First-principles data

Crystal & Space group & System & Method & Remark & Result \\
\hline
first transition state in the aqueous cleavage of the Si-O bond of Si(OSiH3)2(OH)-OSiH3 (a cluster model of SiO2) by water (helped by NH4⁺) & - & 3 further explicit waters, etchant at 1 mol/L, associative path; at this point: Si-O forms and 2 H transfers & ωB97M-V/SMD//B3LYP-D4 & - & Si-O WBO (bond to leaving group) 0.66; central Si atomic charge (IAO) 1.85 e; IAO partial charge of the leaving oxygen atom -1.02 e; Wiberg bond index of the forming Si–O bond 0.49 \\
isolated Mn atom on a suspended pristine GaSe monolayer & - & at its adsorption site & r2SCAN+rVV10 & - & Bader effective charge of Mn, positive for electron loss 0.85 e; site-projected moment of Mn (Hirshfeld scheme) 3.90 Bohr magnetons; net magnetic moment (spin) 3 Bohr magnetons; shortest manganese–gallium distance 2.38 Å; shortest manganese–selenium distance 2.42 Å \\
gas-phase ion-pair formation e⁻ + TeMeBr → TeMe⁺ + Br⁻ + e⁻ & - & - & CCSD(T)//ωB97X-D3(BJ) & not checked against measurements & minimum energy thermochemically required for the reaction at 0 K 7.19 eV \\
monoclinic HfO2 & P21/c & C on O's site, threefold O site, charge -2, no free-carrier scattering, 1e20 defects/cm³, axes a < b < c & PBEsol (partly with r2SCAN force constants) + T-matrix and Boltzmann transport & the same calculation in r2SCAN missed its lab check on dopants that give free carriers; the defect's scattering is probably a little low; the host's anharmonic force constants fit less well than usual & a-axis phonon thermal conductivity at room temperature 10.8 W/(m·K); lattice contribution to the thermal conductivity along [010] at room temperature 12.5 W/(m·K); lattice contribution to the thermal conductivity normal to both the a and b axes at room temperature 9.36 W/(m·K) \\
lone Al adatom on a suspended 1H-MoS$_2$ sheet, one layer thick, strained 6% in biaxial tension, with two nearest S vacancies on opposite surfaces & - & - & RPBE on r2SCAN+rVV10 geometries & not checked against measurements; leaving the opening costs more & E$_b$ for penetration through the sheet, from the landing site 1.06 eV; penetration barrier through the sheet from the most stable site 1.14 eV \\
thermal ALD of MoSi2 on Si-terminated tetragonal MoSi2(112) from MoI4, then SiH4, then H2 & - & doses: 10 Pa for 2 s then 100 Pa for 10 s then 100 Pa for 10 s, with 5 s purges & a mean-field microkinetic model on rev-vdW-DF2 (worse than guessing on published processes) & this model missed its lab check; growth from the precursor alone may be false; saturation is unsure, as dense layers rebuild the surface; unlimited, CVD-like growth from an endless supply of gas, with solid MoI2 favoured; the amount may depend on the film's assumed reach & net areal density of Mo atoms added per cycle at 400 °C 32 atoms/nm²; net areal density of Si atoms added per cycle at 400 °C 63 atoms/nm² \\
amorphous Al2O3 with 7.2 F per nm² & - & reaction Al* + 3 F* + 2 pyridine(g) → Al vacancy + AlF3(py)2(g) (py = pyridine) at a top Al atom (originally bonded to 2 O and 2 F), 1.11 nm² cell & RPBE//r2SCAN+rVV10 & not checked against measurements; one patch of a glass that a learned potential made; the surface is metastable, as it has a lower form & overall reaction energy per atom removed -0.18 eV \\
Ru(0001) + 4.0 Cl nm⁻² (terrace) & - & etch step *RuO + *Cl → RuOCl(g) (the Ru is an adatom, and takes Cl from the terrace), periodic surface cell, 1.01 nm² in area & r2SCAN+rVV10 & - & ruthenium-chlorine distance in the transition-state geometry, for the bond that forms 2.56 Å; r‡(Ru-Cl), shorter of two cleaved bonds 2.96 Å; Ru-Cl interatomic distance at the saddle point, longer of two bonds the reaction breaks 4.01 Å; lower bound on ν‡, the imaginary frequency at the saddle point 80 cm^-1 \\